Simulation summary

Calculations on Y4C2O (space group Imma) with DFT (r2SCAN) yield an avg. Bader vol. (Y) of 16.5 Å³, an avg. Bader vol. (C) of 19.7 Å³ and an avg. Bader vol. (O) of 15.9 Å³.

Calculations on LiAuAl (space group P63/mmc) with DFT (r2SCAN) yield an avg. Bader vol. (Li) of 3.5 Å³, an avg. Bader vol. (Au) of 34.2 Å³ and an avg. Bader vol. (Al) of 9.4 Å³.